{"compound": "Ti3Ru", "space_group": "Immm", "method": "MACE-MPA-0 (machine-learned potential)", "lowest q = 0 optical phonon frequency ν_opt (minus sign if imaginary) [cm⁻¹]": 150.8}
{"compound": "TlK2Cl3", "space_group": "Immm, No. 71", "system": "(100) biaxial strain, ε_∥ = +1.5%, ε_⊥ = 0", "method": "DFT-r2SCAN", "lowest q = 0 optical phonon frequency ν_opt (minus sign if imaginary) [cm⁻¹]": 43.17}
{"compound": "SnPb3STe3", "space_group": "R3m, No. 160", "method": "DFT-r2SCAN", "lowest q = 0 optical phonon frequency ν_opt (minus sign if imaginary) [cm⁻¹]": 17.62}
{"compound": "ordered SnW0.5Mo0.5S4", "space_group": "P3m1, No. 156", "method": "rVV10", "lowest q = 0 optical phonon frequency ν_opt (minus sign if imaginary) [cm⁻¹]": -42.83}
{"compound": "CdIn2Se4", "space_group": "I4/m", "method": "PBEsol+D3(BJ)", "lowest q = 0 optical phonon frequency ν_opt (minus sign if imaginary) [cm⁻¹]": 47.73}
{"compound": "TaB2", "space_group": "Pmmn", "method": "rev-vdW-DF2", "lowest q = 0 optical phonon frequency ν_opt (minus sign if imaginary) [cm⁻¹]": 139.9}
{"compound": "CdZnSeTe", "space_group": "I212121", "system": "at 8 GPa", "method": "DFT-r2SCAN", "lowest q = 0 optical phonon frequency ν_opt (minus sign if imaginary) [cm⁻¹]": 24.58}
{"compound": "LaAg2Al2", "space_group": "I4/mmm", "system": "+2% uniaxial strain along [110]", "method": "DFT-HSE06", "lowest q = 0 optical phonon frequency ν_opt (minus sign if imaginary) [cm⁻¹]": 52.59}
{"compound": "AgTiB", "space_group": "Cmcm, No. 63", "method": "DFT-r2SCAN", "lowest q = 0 optical phonon frequency ν_opt (minus sign if imaginary) [cm⁻¹]": 142.6}
{"compound": "LuTiGa", "space_group": "P4/nmm", "method": "MACE-MPA-0 (machine-learned potential)", "remark": "doubtful: it relaxed to a cell whose proportions differ from the given one's by over 8%", "lowest q = 0 optical phonon frequency ν_opt (minus sign if imaginary) [cm⁻¹]": 66.64}
{"compound": "CdK2SiS3Te", "space_group": "Cm, No. 8", "system": "in the Ag2CdSiS3Te lattice", "method": "DFT-PBEsol", "lowest q = 0 optical phonon frequency ν_opt (minus sign if imaginary) [cm⁻¹]": -38.23}
{"compound": "ZnPb2Se3", "space_group": "P-3m1", "method": "DFT-r2SCAN", "lowest q = 0 optical phonon frequency ν_opt (minus sign if imaginary) [cm⁻¹]": -41.24}
{"compound": "W5Ta", "space_group": "Cmmm, No. 65", "method": "HISS", "lowest q = 0 optical phonon frequency ν_opt (minus sign if imaginary) [cm⁻¹]": 161.6}
{"compound": "PbCsCO3F", "space_group": "P-6m2, No. 187", "system": "(0001) in-plane biaxial strain of +0.5%", "method": "DFT-r2SCAN", "lowest q = 0 optical phonon frequency ν_opt (minus sign if imaginary) [cm⁻¹]": -89.38}
{"compound": "ZnHfMg", "space_group": "I4mm, No. 107", "method": "DFT-HSE06", "lowest q = 0 optical phonon frequency ν_opt (minus sign if imaginary) [cm⁻¹]": 139.6}
{"compound": "Sn2In3", "space_group": "P-3m1, No. 164", "method": "SOGGA11", "lowest q = 0 optical phonon frequency ν_opt (minus sign if imaginary) [cm⁻¹]": 48.87}